Within r2SCAN meta-GGA, lithium selenate (Li$_2$SeO$_4$) [P2$_1$/c] (remark: doubtful) is found to have a m$_h$* (harmonic average over directions) of 6.487 m0. Within r2SCAN meta-GGA, Cd3ZnTe3Se [Amm2] is found to have a mean separation ⟨d⟩ between selenium and its 4 closest neighbors of 2.674 Å. Within DFT (PBEsol), a (100) slab of Mg-Ag compound MgAg$_3$ (around 8 Å in thickness) is found to have an a of 4.068 Å, a unit-cell edge length b of 8.195 Å, an avg. NN distance r$_{NN}$ of 2.841 Å and an out-of-plane distance between the outermost atoms of 6.142 Å. Within DFT (PBE), gallium selenide (GaSe) [P6$_3$/mmc] is found to have an electronic DOS in a window of about ±0.2 eV centered on the Fermi energy of 0.300 states/eV per atom. The (11$\bar{2}$0) facet of GaLiAsI [R3m] (12.4 Å thick film) was studied in PBE+D3 (remark: doubtful: it includes the strain energy of another functional's geometry), where its γ$_{surf}$ equals 0.48 J m⁻². chalcopyrite magnesium silicon phosphide was studied in r2SCAN meta-GGA, where its formation enthalpy equals -0.53 eV/atom. Within SevenNet-0 (machine-learned potential), SnGeSb$_4$Te$_5$S$_3$ [Cm] (remark: doubtful: it includes the strain energy of another functional's geometry) is found to have a mixing enthalpy with respect to Cm SnGeSb$_4$Te$_8$ and Cm SnGeSb$_4$S$_8$ of 18.17 meV/atom. Within r2SCAN meta-GGA, Ge$_3$Si$_3$C$_2$ [P3m1] is found to have an a of 3.544 Å and a cell length c of 11.85 Å.